Simulation summary

| formula | space group | theory | real part of the dielectric function at 633 nm | imaginary part of the dielectric constant at a wavelength of 633 nm |
|---|---|---|---|---|
| PrGa6 | P4/nbm | r²SCAN | 1.5 | 37 |